Computed values

| compound | system | theory | remark | transition level above valence band (+3/+2) [eV] | transition level below conduction band (+3/+2) [eV] |
|---|---|---|---|---|---|
| wurtzite GaN | Ir_i defect, net magnetization 0 μB (q = +3), 1 μB (q = +2), metastable geometry for q = +2 | r²SCAN | one charge is never the lowest (negative U); this method missed its lab check | 1.12 | 1.24 |